{"formula": "Heusler FeCo2Ga", "case": "substitutional Ir on the Ga site (Ir_Ga), site fraction 1/8", "xc": "optPBE-vdW", "remark": "doubtful: it includes the strain energy of another functional's geometry", "energy of substitution [eV]": 1.42}
{"formula": "Sr3Al2Hf3O12", "sg": "R3", "case": "neutral O vacancy (V_O) (site 3 of 4), 40-atom supercell", "xc": "r2SCAN", "mean outward displacement of first-shell atoms from the defect site [Å]": -0.031, "largest displacement of a host atom [Å]": 0.114}
{"formula": "TaAu5(010) surface", "sg": "Amm2", "case": "7.0 Å thick film", "xc": "HSEsol", "remark": "doubtful", "density of states N(E) averaged over approximately EF ± 0.2 eV [states/eV per atom]": 0.265}
{"formula": "Li2ZnSiSeSTe2", "sg": "P1", "xc": "PET-MAD-S 1.6+D3(BJ) (machine-learned potential)", "bulk modulus K [GPa]": 40}
{"formula": "Hf3Ta2Ga3", "sg": "P63/mcm", "case": "substitutional Si on the Ga site (Si_Ga), site fraction 1/12", "xc": "PET-OMAD-S (machine-learned potential)", "energy of substitution [eV]": -0.99}
{"formula": "Ba5Ca", "case": "(10-10)-oriented film, approximately 13 Å in thickness, {11-20}-oriented in the parent hexagonal frame, magnesium in place of the outermost barium", "xc": "PBEsol", "density of states N(E) averaged over approximately EF ± 0.2 eV [states/eV per atom]": 1.054}
{"formula": "MoP2", "sg": "Cmc21", "case": "substitutional Se on the Mo site (Se_Mo), site fraction 1/12", "xc": "HSE06", "energy of substitution [eV]": 4.98}
{"formula": "Si5C", "sg": "P2/m", "case": "neutral Si vacancy (site 3 of 5), 24-atom cell, Si-rich", "xc": "PET-OMAD-S (machine-learned potential)", "formation energy E_f [eV]": 1.14}
{"formula": "Ba2GaSe", "sg": "Cmcm", "case": "(001) surface, 9.0 Å film", "xc": "r2SCAN", "average nearest-neighbour interatomic distance [Å]": 3.019, "film thickness (nucleus to nucleus) [Å]": 7.438, "separation of the closest pair of atoms [Å]": 2.412}
{"formula": "Fe4ZnGa(010) surface", "sg": "C2/m", "case": "8.1 Å thick film", "xc": "r2SCAN", "magnetic moment [Bohr magnetons per atom]": 1.75}
{"formula": "ScHf4Zn5", "sg": "P4/mmm", "case": "(110) surface, 9.2 Å film", "xc": "r²SCAN+SOC", "work function Φ [eV]": 4.20}
{"formula": "Hf3TaNi2", "sg": "Fmm2", "xc": "r²SCAN+rVV10", "density of states N(E) averaged over approximately EF ± 0.2 eV [states/eV per atom]": 0.816}
{"formula": "YPSe4", "sg": "P-1", "xc": "r²SCAN+D3(BJ)", "CBM effective mass [m₀]": 0.68}
{"formula": "Hg2SSe(110) surface", "sg": "I-42d", "case": "10.6 Å thick film", "xc": "PBEsol+D3(BJ)", "remark": "doubtful: it includes the strain energy of another functional's geometry", "E_surf [J/m²]": 0.44}
{"formula": "Ga7AlTe2Se6", "sg": "P3m1", "xc": "HSE06+D3(BJ)", "computed largest energy gap near the Fermi level [eV]": 1.538, "computed energy gap between occupied and unoccupied states [eV]": 1.538}
{"formula": "NbSn2Se3S3", "sg": "Cm", "xc": "LDA", "remark": "doubtful: it includes the strain energy of another functional's geometry", "ΔEf [eV per atom]": -0.57}
{"formula": "Sn2S3Se", "case": "substitutional Sb on the Se site (Sb_Se) in a sheet, site fraction 1/6", "xc": "r2SCAN", "remark": "doubtful", "electron affinity [eV]": 5.78}
{"formula": "Mn2RhSe4", "sg": "P1", "case": "neutral Se vacancy (next to 4 Mn and 1 Rh), 35-atom cell", "xc": "PBEsol", "remark": "doubtful: the result may have an error that comes from the set-up or the analysis", "net spin magnetisation per cell [μB]": 0.033}
{"formula": "La8Bi4SbTe3", "sg": "R-3m", "xc": "r2SCAN", "density of states N(E) averaged over approximately EF ± 0.4 eV [states/eV per atom]": 0.422}
{"formula": "In2BiTe(001) surface", "sg": "Cmcm", "case": "12.4 Å thick film", "xc": "PBEsol", "work function Φ [eV]": 4.08}
{"formula": "Rb4IrO4", "sg": "C2/m", "xc": "PBEsol", "VRH shear modulus G [GPa]": 14.79, "Hill-averaged Young's modulus [GPa]": 37.94, "maximum site-projected spin moment [μB]": 1.275, "polycrystalline Poisson's ratio ν (Hill average)": 0.283, "longitudinal acoustic velocity (polycrystalline average) [km s⁻¹]": 3.054, "polycrystalline transverse sound velocity [km s⁻¹]": 1.681}
{"formula": "Ta4Pd(010) surface", "sg": "Fmmm", "case": "9.0 Å thick film", "xc": "r²SCAN+SOC", "remark": "doubtful: it includes the strain energy of another functional's geometry", "E_surf [J/m²]": 2.44}
{"formula": "Y3Ni2Zn", "sg": "P4/mmm", "xc": "MS0", "remark": "doubtful: it includes the strain energy of another functional's geometry", "ΔEf [eV per atom]": -0.34}
{"formula": "PdPt3Au2Zn2", "sg": "I4mm", "xc": "HSE03+SOC", "computed band gap Eg [eV]": 0.00}